Calculated properties

Compound; System; Theory; Remark; Result
InGaZnO4 (amorphous, quench rate = 3 K/ps); "O atom (bonded to 1 In, 1 Ga and 2 Zn; 1.86 Å from the defect) at interstitial H (charge +1; as a hydroxyl; nearest metals In at 2.6 Å, In at 2.6 Å, In at 2.6 Å, Zn at 2.7 Å and Zn at 3.0 Å)"; LAK on r2SCAN geometries; "such values missed their lab check; a learned potential made the glass"; ¹⁷O quadrupole coupling C_Q (eQV_zz/h) 2.14 MHz
reaction MoH2(EtCp)2* → MoH2(cyclo[C(CHCH3)CHCHCHCH])(EtCp)* + H* on Mo(110) precovered with 9.1 H per nm²; A = 1.75 nm²; rev-vdW-DF2; this method missed its lab check on clean surfaces' barriers; "E_TS relative to the gas-phase reactant -3.75 eV; transition-state energy relative to that on the clean surface, both referenced to the gas phase 0.72 eV"
4H-silicon carbide; Be incorporated on the Si sublattice adjacent to Ge incorporated on the Si sublattice, 4H polytype, charge -1, spin 1/2, on the hexagonal site of Si and the hexagonal site of Si, about C1 symmetry, nucleus: Be with 3 C at 1.83 to 1.84 Å, part of the defect, 2.23 Å from the atom with the most spin; r2SCAN on HSE06 geometries; -; "isotropic part of the beryllium-9 hyperfine coupling tensor 3.70 MHz; ⁹Be anisotropic hyperfine parameter b (A∥ = a + 2b) -1.35 MHz; beryllium-9 nuclear quadrupole coupling constant (NQCC) 1.53 MHz; spin-up minus spin-down electron count in the atom's Voronoi cell 0.047 electrons"
H-terminated Si(100)-(2×1) (one H per dimer atom); band of the Si-H stretch of SiH bonded to three Si (2 modes per cell) at the reacting site after the step Si-H* + CoCp2 → Si-C5H5* + CoH(C5H5), simulation cell of 1.2 nm²; r2SCAN+rVV10; the product may have lower forms; "harmonic wave number of the lowest-energy mode in the band 2179 cm-1; highest harmonic frequency in the band 2200 cm-1"
an N vacancy with added H near the interface of pseudomorphic Al0.25Ga0.75N on GaN(0001); 1.0 Å into the Al0.25Ga0.75N from interface 1, the Ga face, (0001), of GaN against Al0.25Ga0.75N; HSE06; "one site in one model; a metastable level; the passivant doesn't stay bonded at the defect; its depth differs with its charge; this method missed its lab check"; energy of the +4/+3 transition level relative to the valence-band edge of GaN 0.63 eV
amorphous In-Ga-Zn oxide (In:Ga:Zn = 2:3:1); "Ga atom (neighbours O at 1.84, 1.85 and 1.86 Å; H at 1.56 Å; nearest metal Ga at 3.13 Å; 1.56 Å from the defect) at an O vacancy holding two H (charge 0; as two H on metals; the missing O was bonded to 1 In and 2 Ga; nearest metals Ga at 2.0 Å, In at 2.1 Å, Ga at 2.5 Å, In at 3.0 Å and Ga at 3.4 Å)"; HSE06 ΔSCF on r2SCAN geometries; "not checked against measurements; a learned potential made the glass"; Ga 2p XPS binding energy shift vs. the mean over Ga atoms in the defect-free film -0.40 eV
Co diffusion along the coherent interface of Cu(111) with two sheets of h-BN; commensurate 1:1 interface supercell, rotated 0°, BN strained 0.7%/0.7%; RPBE+D4; "the same calculation in r2SCAN missed its lab check; an idealized interface; its electronic state is unsure; its dispersion energy is unsure"; "activation energy Q for diffusion parallel to [-101], incl. any defect formation 1.68 eV; activation energy Q for diffusion parallel to [1-21], incl. any defect formation 1.68 eV; activation energy difference relative to bulk diffusion, along the easiest direction -1.05 eV; minimum Q_gb plus segregation energy, relative to lattice diffusion -1.06 eV"
SiMe3Cl adsorbed on fluorinated α-Al2O3(1-102), with 8.2 terminal F and 8.2 bridging F per nm²; molecular adsorption, coverage 0.82 nm⁻²; r2SCAN+rVV10; "the surface is metastable, as it has a lower form; a bond of the surface opens"; "shortest Cl-Al bond length between adsorbate and surface 2.29 Å; largest Si-Cl bond length change, adsorbed minus free molecule 0.150 Å; largest Si-C bond length change, adsorbed minus free molecule -0.026 Å"